Task: estimate the LDA on r2SCAN+rVV10 geometries result for a free-standing (01-11) film of 6 cation layers cut from hexagonal (P-3m1) La2O3 (indexed on a 3.9 × 3.9 × 6.1 Å cell, 2×1 cell, with 1 H2O taken up on each face per 55 Å² cell) (remark: the same calculation in r2SCAN+rVV10 missed its lab check).
Answer: specific surface energy (mean of both faces, relative to the crystal and free H2O at 0 K) 0.30 J/m2 and ΔE per adsorbed H$_2$O with respect to the clean film (negative when adsorption is favored) -1.912 eV

Q: What does DFT-PBEsol give for Lu$_5$Si$_3$C in P6$_3$/mcm (r2SCAN-optimized geometry)?
A: The ρ₀λ product along a (constant mean free path approximation) is 41.2 ×10⁻¹⁶ Ω m², the ρ₀λ product along c (constant mean free path approximation) is 13.9 ×10⁻¹⁶ Ω m² and the product of bulk resistivity and electron mean free path ρ$_{0λ}$ (constant λ, conductivity averaged over directions) is 24.9 ×10⁻¹⁶ Ω m².

Task: estimate the HSE06 on r2SCAN geometries result for an O atom (neighbours Zn at 1.89 Å (which has 3 O), Ga at 1.92 Å (4 O), Ga at 2.13 Å (5 O), In at 2.22 Å (5 O); 1.81 Å from the defect) at an O vacancy (charge +2; the missing O was bonded to 1 In, 1 Ga and 2 Zn; nearest metals Zn at 2.0 Å, Ga at 2.1 Å, Zn at 2.1 Å, In at 2.9 Å and Zn at 3.1 Å) in amorphous InGaZnO4 of low density (4.75 g/cm³) (remark: such values missed their lab check; a learned potential made the glass).
Answer: ¹⁷O quadrupolar coupling constant C_Q -1.96 MHz and EFG asymmetry parameter η 0.83

Task: estimate the harmonic transition-state theory on r2SCAN+rVV10//rev-vdW-DF2 result for the reaction Ru(dmbd)(CO)3* → Ru(dmbd)(CO)2* + CO* on Ru(0001) precovered with 1.3 dmbd per nm² (1.59 nm² cell, dmbd: 2,3-dimethylbutadiene) (remark: the same calculation in rev-vdW-DF2 missed its lab check on clean surfaces' barriers; a ligand is bound by another atom than usual; may be too fast, as any rise to the separated fragments isn't counted).
Answer: log10 k$_f$(200 °C) in s⁻¹ 11.7, log10 k$_f$(300 °C) in s⁻¹ 12.1 and log10 k$_f$(400 °C) in s⁻¹ 12.3

Q: What does r2SCAN+rVV10 on rescaled rev-vdW-DF2 geometries give for Cl-substituted RuAl(100) (Al-terminated, one Al → Cl, site depth 5.8 Å) (remark: the same calculation in rev-vdW-DF2 missed its lab check on pure metals)?
A: The reaction energy for substituting Cl for Al, consuming HCl(g) and yielding ½ H$_2$(g) and Al(s) is 5.26 eV.

Q: What does rev-vdW-DF2 give for substitutional Cu at the Rh site 0.2 Å below the Al/Rh-terminated RhAl(110) surface (remark: this method missed its lab check on pure metals)?
A: The formation energy of substitutional Cu on the Rh site (referenced to the elemental solids) is 1.08 eV and the energy of segregation from the corresponding site 4.3 Å deep to this site (negative if favorable) is -0.90 eV.

Task: estimate the r2SCAN+rVV10 result for a neutral Te atom on Si's site in hydrogen-covered silicon (110) surface (cell cross-section 1.25 nm² parallel to the surface) (remark: this method missed its lab check).
Answer: E(top layer) − E(layer 6) 0.98 eV, segregation energy from the sixth atomic layer to the third atomic layer, negative if favourable 0.05 eV, layer-6-to-layer-4 segregation energy, negative values favour segregation -0.01 eV and segregation energy from the sixth atomic layer to the top atomic layer, with that site's H gone to the gas as ½ H2 (negative if favourable) -1.34 eV

Task: estimate the r2SCAN+rVV10 result for a substrate-free ZrO$_2$ film 4 cation layers thick, cut parallel to the ($\bar{1}$11) plane of the monoclinic P21/c crystal (before adsorption) (remark: not checked against measurements).
Answer: cation-plane spacing d(1–2), numbered from the outermost plane, mean of top and bottom 3.178 Å and cation-plane spacing d(2–3), numbered from the outermost plane, mean of top and bottom 3.169 Å